DFT results

At the r2SCAN+rVV10 level, the band of the O-H stretch of hydrogen-bonded OH bonded to Si (one mode per cell) at the reacting site before the step O-MoOCl3* + H2O → O-MoOCl2(OH)* + HCl (earlier: MoOCl4 binds at O-H and loses Cl as HCl) on hydroxylated (101) face of α-cristobalite SiO2 with 4.9 OH nm⁻² present as single silanols (cell area 1.6 nm²) (remark: such values missed their lab check in r2SCAN+rVV10) shows a harmonic vibrational wavenumber ν̃ of 3672 cm^-1 and a harmonic frequency with H replaced by D of 2674 cm^-1.

According to HSE06 ΔSCF on r2SCAN+rVV10 geometries, an Al atom (bonded to C and 2 Cl, and to 2 O of the surface) of intact adsorbed AlMeCl2 on non-crystalline HfO2 carrying 6.7 OH per nm² of surface (0.84 nm⁻² coverage) (remark: not checked against measurements; one small patch, and a learned potential made the glass; partly dissociated, with a bond stretched by over 18%) has a core-level Al 2p3/2 binding-energy shift (relative to Al bonded to C and 2 Cl in gaseous AlMeCl2) of -2.99 eV.

At the DD-PBE0 on HSE06 geometries level, a fluorine–magnesium defect pair (F_O–Mg_Al) in α-Al2O3 (charge +1, spin 1/2, about C1 symmetry, nucleus: O with 4 Al at 1.86 to 2.01 Å, 2.62 Å from the atom with the most spin) (remark: HSE06, which gave the structure, may spread the hole too far) shows a Fermi contact hyperfine coupling a_iso of ¹⁷O of -2.08 MHz, an electron–nuclear dipolar coupling constant T for ¹⁷O (A∥ = A_iso + 2T) of -5.56 MHz, a ¹⁷O nuclear quadrupole coupling e²Qq/h of 2.29 MHz and a local spin population from Voronoi analysis of 0.028 electrons.

According to r2SCAN+rVV10, the band of the skeletal bend at C bonded to three C and Ru (mixed with the skeletal bend at CH bonded to two C and Ru; the 3rd highest in wavenumber of 4 such; 2 modes per cell) at the reacting site after the step Ru(EtCp)2 → C14H17Ru* + H* (Ru(EtCp)2 dissociates at a C-H bond of an ethyl's CH3) on Ir(111), with a quarter layer of O in fcc hollows (2×2) (cell area 1.0 nm²) (remark: the product may have lower forms) has a relative weight of the specified vibration in the band of 27 %.

According to DD-PBE0 on HSE06 geometries, manganese incorporated on the zirconium sublattice in baddeleyite (ZrO2) (charge +2, spin 1/2, about C1 symmetry, nucleus: O with 1 Mn at 1.87 Å and 2 Zr at 2.10 Å, 1.87 Å from the atom with the most spin) (remark: the ground state is unsure; may be spin-contaminated) has a Fermi contact hyperfine coupling a_iso of ¹⁷O of 1.88 MHz, an electron–nuclear dipolar coupling constant T for ¹⁷O (A∥ = A_iso + 2T) of 13.2 MHz, a ¹⁷O nuclear quadrupole coupling e²Qq/h of -4.33 MHz and a local spin population from Voronoi analysis of -0.022 electrons.

According to LAK on r2SCAN geometries, an H on metal at an O vacancy holding one H (charge -1; with two electrons trapped on metals) in a-InGaZnO4 (remark: such values missed their lab check, which had only other elements; a learned potential made the glass; most sites may ionize in a larger cell; some sites aren't minima in HSE06; some sites include a lasting rearrangement of the glass; most sites are probably less stable than at charge +1) has a mean absolute value of C_Q(H-2) over the 9 sites bonded to 2 In of 0.066 MHz, a ²H NQCC magnitude abs(C_Q), averaged over the 7 sites where it is bonded to 1 In and 1 Ga of 0.076 MHz, a ²H NQCC magnitude abs(C_Q), averaged over the 13 sites where it is bonded to 1 In and 1 Zn of 0.059 MHz and a mean absolute value of C_Q(H-2) over the 7 sites bonded to 2 Zn of 0.070 MHz.

According to PBEsol ΔSCF on r2SCAN+rVV10 geometries, an N atom (in C4H12NSi; bonded to 2 C and Si, and to Si of the surface) of reacted SiMe3(NMe2) (split into C4H12NSi (on C and Si) and CH3 (on Si)) on 4H-SiC slab with a bare (11-20) face (0.93 nm⁻² coverage) (remark: not checked against measurements; other products may be lower) has a XPS chemical shift of N 1s with respect to N bonded to 2 C and one Si in gaseous (dimethylamino)trimethylsilane of 1.80 eV.

According to harmonic transition-state theory on RPBE//rev-vdW-DF2, the reaction Ru(PhEt)* + O* → Ru(cyclo[C(CHCH3)CHCHCHCHCH])* + OH* on Ru(0001) (PhEt: ethylbenzene) (remark: an adsorbate's ring lies on the surface, and has nearly left its metal; the barrier may be too low, as DFT didn't follow the whole path) has a log10(k_rev/s⁻¹) at 300 °C, per site at unit coverages of 10.7.